Q: What does r2SCAN+U+rVV10 give for CuCrF₈ (copper chromium fluoride) (P-1)?
A: The compression modulus is 26 GPa.

Task: estimate the hybrid DFT (HSE06) result for spinel cadmium chromium sulfide.
Answer: theoretical band gap 1.98 eV
Experimentally, it has an optical gap of 1.6 eV (spinel, 298 K).

Q: What does r2SCAN+rVV10 give for IrSF (P4₂mc)?
A: The theoretical band gap is 0.87 eV.

Q: What does PBE0 give for Li6Mn2ON2S (Pc)?
A: The net spin moment is 0.00 μB/atom.

Task: estimate the r2SCAN+U result for Cu₃VO₃ (copper vanadium oxide) (P6₃/mmc).
Answer: ρ_calc 5.68 g/cm3, energy relative to competing phases 192 meV atom⁻¹ and density of states at the Fermi level 0.27 per eV per atom

Q: What does DFT (r2SCAN) give for TiCu3Au2 (I4/mmm)?
A: The net spin moment is 0.00 μB/atom.

Q: What does r2SCAN+rVV10 give for AgZn2InSe4 (P-3m1)?
A: The theoretical band gap is 0.68 eV.

Q: What does hybrid DFT (HSE06) give for Fe2GeO5 (P2/m)?
A: The largest local moment is 3.99 μ_B, the saturation magnetic polarisation J_s is 0.00 T and the energy gain of the FM state over the most stable alternative spin configuration is -251 meV per magnetic atom.

Q: What does r2SCAN+rVV10 give for SrAgSb (strontium silver antimonide) (P6₃/mmc) (remark: without spin-orbit coupling)?
A: The theoretical band gap is 0.20 eV.

Q: What does DFT (r2SCAN) give for Cr₃Mn₃In₂ intermetallic (P4/mmm)?
A: The E_f is -0.01 eV atom⁻¹.

Q: What does r2SCAN+rVV10 give for ZrSnN₂ (zirconium tin nitride) (R3m)?
A: The mean atomic volume is 15.8 Å^3/atom.

Task: estimate the AFQMC on cohesion (with the RPA's size correction) result for chalcopyrite In₀.₅Ga₀.₅As.
Answer: AFQMC cohesive energy 3.24 eV atom⁻¹ and correlation fraction of the cohesive energy (E_coh^corr/E_coh) 50 %